{"compound": "polar orthorhombic (Pca21) HfO2 with 75% Zr on the cation sites, the dopants filling adjacent cation planes in turn, normal to the a axis", "system": "fully relaxed Zr24Hf8O64 supercell, single-domain, x_1 along the long axis and x_3 along P, with P referenced to fluorite", "method": "DFT-r2SCAN", "remark": "not checked against measurements", "piezoelectric coefficient d33 [pm/V]": -1.8, "piezoelectric coefficient d31 [pm/V]": -3.7, "piezoelectric coefficient d32 [pm/V]": -2.6, "piezoelectric coefficient d15 [pm/V]": -3.5, "piezoelectric coefficient d24 [pm/V]": 7.9, "clamped-film piezoelectric coefficient d33,f along c [pm/V]": -3.71}
{"compound": "(Ca, Ta)-codoped w-AlN with Ca on 4.17% and Ta on 2.08% of cation sites", "system": "single-domain, fully relaxed Al45Ca2TaN48 supercell, one special quasi-random structure", "method": "DFT-r2SCAN", "remark": "the same calculation in r2SCAN+rVV10 missed its lab check", "piezoelectric coefficient d33 [pm/V]": 6.2, "piezoelectric coefficient d31 [pm/V]": -2.5, "piezoelectric coefficient d15 [pm/V]": -2.8, "clamped-film piezoelectric coefficient d33,f along c [pm/V]": 4.58}
{"compound": "wurtzite GaN with 16.7% B on the cation sublattice", "system": "single-domain, fully relaxed Ga40B8N48 supercell, one special quasi-random structure", "method": "r2SCAN+rVV10", "remark": "this method missed its lab check; functionals disagree widely", "piezoelectric coefficient d33 [pm/V]": 0.4, "clamped-film piezoelectric coefficient d33,f along c [pm/V]": -0.06}
{"compound": "wurtzite Al0.67Sc0.33N with 2.08% In on the cation sublattice", "system": "single-domain, fully relaxed Al31Sc16InN48 supercell, one special quasi-random structure", "method": "DFT-HSE06", "remark": "the same calculation in r2SCAN+rVV10 missed its lab check", "piezoelectric coefficient d33 [pm/V]": 22.3, "piezoelectric coefficient d31 [pm/V]": -8.0, "piezoelectric coefficient d15 [pm/V]": -2.3, "clamped-film piezoelectric coefficient d33,f along c [pm/V]": 12.00}
{"compound": "bismuth-doped HfO2 in the polar Pca2_1 phase, Bi on 12.5% of cation sites with compensating V_O on 3.12% of O sites", "system": "at zero stress, single quasirandom Hf28Bi4O62 supercell without domain walls, tensor axes: 1 long axis, 3 along P (P = 0 in fluorite)", "method": "DFT-HSE06", "remark": "not checked against measurements", "piezoelectric coefficient d33 [pm/V]": -2.4, "piezoelectric coefficient d31 [pm/V]": -8.7, "piezoelectric coefficient d32 [pm/V]": -0.9, "piezoelectric coefficient d15 [pm/V]": -9.8, "piezoelectric coefficient d24 [pm/V]": 5.0, "clamped-film piezoelectric coefficient d33,f along c [pm/V]": -4.49}
{"compound": "polar orthorhombic (Pca21) ZrO2 with uncompensated vacancies on 6.25% of the O sites", "system": "stress-free, Zr32O60 cell, single domain, axis 1 the long one and 3 along the polarization as counted from fluorite", "method": "DFT-PBEsol", "remark": "not checked against measurements", "piezoelectric coefficient d33 [pm/V]": -7.4, "piezoelectric coefficient d31 [pm/V]": -0.1, "piezoelectric coefficient d32 [pm/V]": -2.4, "piezoelectric coefficient d15 [pm/V]": -2.3, "piezoelectric coefficient d24 [pm/V]": 9.0, "clamped-film piezoelectric coefficient d33,f along c [pm/V]": -8.41}
{"compound": "cation–anion codoped Pca2₁ HfO2 (Sc on 3.12% of cation sites, H on 1.56% of anion sites)", "system": "at zero stress, single quasirandom Hf31ScO63H supercell without domain walls, tensor axes: 1 long axis, 3 along P (P = 0 in fluorite)", "method": "DFT-r2SCAN", "remark": "not checked against measurements", "piezoelectric coefficient d33 [pm/V]": -1.4, "piezoelectric coefficient d31 [pm/V]": -3.5, "piezoelectric coefficient d32 [pm/V]": -1.8, "piezoelectric coefficient d15 [pm/V]": -3.1, "piezoelectric coefficient d24 [pm/V]": 6.2, "clamped-film piezoelectric coefficient d33,f along c [pm/V]": -2.94}
{"compound": "wurtzite GaN with 4.17% Gd on the cation sublattice", "system": "single-domain, fully relaxed Ga46Gd2N48 supercell, one special quasi-random structure", "method": "r2SCAN+rVV10", "remark": "this method missed its lab check", "piezoelectric coefficient d33 [pm/V]": 3.3, "piezoelectric coefficient d31 [pm/V]": -1.7, "piezoelectric coefficient d15 [pm/V]": -3.7, "clamped-film piezoelectric coefficient d33,f along c [pm/V]": 2.37}
{"compound": "(Mg, Si)-codoped w-GaN with Mg on 16.7% and Si on 16.7% of cation sites", "system": "single-domain, fully relaxed Ga32Mg8Si8N48 supercell, one special quasi-random structure", "method": "r2SCAN+rVV10", "remark": "this method missed its lab check", "piezoelectric coefficient d33 [pm/V]": 3.5, "piezoelectric coefficient d31 [pm/V]": -1.7, "piezoelectric coefficient d15 [pm/V]": -3.2, "clamped-film piezoelectric coefficient d33,f along c [pm/V]": 2.55}
{"compound": "wurtzite AlN with 33.3% Sc on the cation sublattice", "system": "single-domain, fully relaxed Al32Sc16N48 supercell, one special quasi-random structure", "method": "r2SCAN+rVV10", "piezoelectric coefficient d33 [pm/V]": 22.5, "piezoelectric coefficient d31 [pm/V]": -8.1, "piezoelectric coefficient d15 [pm/V]": -2.3, "clamped-film piezoelectric coefficient d33,f along c [pm/V]": 12.06}
{"compound": "polar orthorhombic (Pca21) HfO2 with 25% Zr on the cation sites, the dopants filling adjacent cation planes in turn, normal to the a axis", "system": "fully relaxed Hf24Zr8O64 supercell, single-domain, x_1 along the long axis and x_3 along P, with P referenced to fluorite", "method": "DFT (LDA)", "remark": "not checked against measurements", "piezoelectric coefficient d33 [pm/V]": -2.8, "piezoelectric coefficient d31 [pm/V]": -1.2, "piezoelectric coefficient d32 [pm/V]": -2.1, "piezoelectric coefficient d15 [pm/V]": -1.7, "piezoelectric coefficient d24 [pm/V]": 7.7, "clamped-film piezoelectric coefficient d33,f along c [pm/V]": -3.91}
{"compound": "wurtzite AlN with In on 8.33% of the cation sites", "system": "stress-free, one quasi-random Al44In4N48 cell, single domain", "method": "DFT-r2SCAN", "remark": "the same calculation in r2SCAN+rVV10 missed its lab check", "piezoelectric coefficient d33 [pm/V]": 4.9, "piezoelectric coefficient d31 [pm/V]": -2.1, "piezoelectric coefficient d15 [pm/V]": -2.8, "clamped-film piezoelectric coefficient d33,f along c [pm/V]": 3.75}
{"compound": "wurtzite AlN with Sc on 25% of the cation sites, with the dopants confined to every second basal plane", "system": "stress-free, Al36Sc12N48 cell, single domain", "method": "DFT-PBEsol", "piezoelectric coefficient d33 [pm/V]": 13.3, "piezoelectric coefficient d31 [pm/V]": -5.2, "piezoelectric coefficient d15 [pm/V]": -3.5, "clamped-film piezoelectric coefficient d33,f along c [pm/V]": 8.04}
{"compound": "wz-Al0.75Sc0.25N containing compensating V_cation (2.08% of cation sites) and V_N (2.08% of N sites)", "system": "single-domain, fully relaxed Al35Sc12N47 supercell, one special quasi-random structure", "method": "r2SCAN+rVV10", "piezoelectric coefficient d33 [pm/V]": 18.8, "piezoelectric coefficient d31 [pm/V]": -6.3, "piezoelectric coefficient d15 [pm/V]": -2.2, "clamped-film piezoelectric coefficient d33,f along c [pm/V]": 11.80}
{"compound": "(Zn, Hf)-codoped w-Al0.75Sc0.25N with Zn on 2.08% and Hf on 2.08% of cation sites", "system": "single-domain, fully relaxed Al34Sc12HfZnN48 supercell, one special quasi-random structure", "method": "r2SCAN+rVV10", "remark": "this method missed its lab check", "piezoelectric coefficient d33 [pm/V]": 15.0, "piezoelectric coefficient d31 [pm/V]": -5.6, "piezoelectric coefficient d15 [pm/V]": -2.8, "clamped-film piezoelectric coefficient d33,f along c [pm/V]": 9.07}
{"compound": "wurtzite AlN with 4.17% Cr on the cation sublattice", "system": "single-domain, fully relaxed Al46Cr2N48 supercell, one special quasi-random structure", "method": "DFT-HSE06", "remark": "the same calculation in r2SCAN+rVV10 missed its lab check", "piezoelectric coefficient d33 [pm/V]": 6.3, "piezoelectric coefficient d31 [pm/V]": -2.5, "piezoelectric coefficient d15 [pm/V]": -2.3, "clamped-film piezoelectric coefficient d33,f along c [pm/V]": 4.65}